Computed values

Within DFT-r2SCAN, Li in an interstitial position in yttrium aluminum garnet (Y₃Al₅O₁₂) is found to have a d_min(Li–O), q = +1 of 1.80 Å.